DFT results

[r2SCAN on HSE06 geometries] carbon (space group Fd-3m), substitutional Zr atom (Zr_C), charge +1, spin 1/2, about Cs symmetry, nucleus: C with 4 C at 1.49 to 1.58 Å and 1 Zr at 2.54 Å, 1.49 Å from the atom with the most spin, mean of 2 alike (remark: in a test radical the isotropic part was over 25% off the all-electron value): isotropic ¹³C hyperfine coupling constant = -3.74 MHz, b(¹³C) (where A∥ = a + 2b) = 3.14 MHz
[HSE06] 4H-silicon carbide, Mo in an interstitial position (Moᵢ), 4H polytype, charge +2, spin 1, about Cs symmetry, nucleus: C with 4 Si at 1.85 to 1.89 Å, 4.02 Å from the atom with the most spin, mean of 2 alike (remark: the ground state is unsure): isotropic ¹³C hyperfine coupling constant = 6.06 MHz, b(¹³C) (where A∥ = a + 2b) = 1.03 MHz, N↑ − N↓ in the atom's Voronoi cell = 0.017 electrons, site-projected net spin of s character (PAW sphere) = 0.002 electrons, Np↑ − Np↓ in the atom's PAW sphere = 0.009 electrons